Computed values

According to TM, Os3O6Br5Cl [Fmm2] (-1% uniaxial strain along [100]) has a calculated band gap of 0.0 eV. At the TM level, Ir3SiO8 [Immm] shows a calculated band gap of 0.0 eV. At the SCAN level, Hf₄RuRh [No. 123] shows a calculated band gap of 0.0 eV. According to PBEsol0, scheelite-type RbReO₄ (under biaxial strain of +3% in the (100) plane, other dimensions fixed) has a calculated band gap of 6.5 eV. At the r²SCAN level, InGa₃BBi₅ [No. 160] (in the InGa₃BSb₅ lattice) shows a calculated band gap of 0.0 eV. According to HSE06, Ba₂Nb₅O₉ [No. 123] has a calculated band gap of 0.0 eV. According to HSE12s, Ni6AgAl2 [Fmmm] (on the lattice of Pd6AgAl2) has a calculated band gap of 0.0 eV. According to LDA, In₃Ga₂AsSb₄ [No. 160] ((0001) biaxial strain, ε = +1%) has a calculated band gap of 0.0 eV. According to r2SCAN+rVV10, MgCu2Cl6 [C2/m] has a calculated band gap of 0.3 eV. According to TM, LaAgSeSO₈ [No. 156] has a calculated band gap of 3.0 eV. According to HSE12s, Pd₂AgAuZn [No. 63] has a calculated band gap of 0.0 eV. According to HSE06, Ba₂CaMoO₆ [No. 12] has a calculated band gap of 3.6 eV. According to HSE06+D3(BJ), Ti2SnSe6 [P-31m] (at 1 GPa) has a calculated band gap of 0.0 eV. According to HSEsol, Pb3Ge12Si [R3m] has a calculated band gap of 0.0 eV. At the PBEsol level, NbV₂W₉ [No. 71] shows a calculated band gap of 0.0 eV. According to PBEsol, Ti5VRhNi [Pmm2] has a calculated band gap of 0.0 eV. According to B1WC, Zn₂TlAlCl₄ [No. 8] (in the Hg₂TlAlCl₄ lattice) has a calculated band gap of 1.6 eV. At the HISS level, thiourea (CH₄N₂S) phase VI (under 1.5 GPa pressure) shows a calculated band gap of 4.7 eV. At the PBEsol level, Ba₂Au₄Zn₃Ga [No. 115] shows a calculated band gap of 0.0 eV. At the HISS level, Mn2Co3Ge [P63/mmc] shows a calculated band gap of 0.0 eV. According to HSE06, La₆In₂AlGe [No. 22] has a calculated band gap of 0.0 eV. At the PBEsol+SOC level, Ba₂MgSeO₆ [No. 225] shows a calculated band gap of 0.9 eV. At the r2SCAN+D3(BJ) level, Hf₃NbS₈ [No. 166] shows a calculated band gap of 0.0 eV. At the HSE03 level, Zr₄SnC₂Se [No. 187] ((0001) biaxial strain, ε = -1.5%) shows a calculated band gap of 0.0 eV.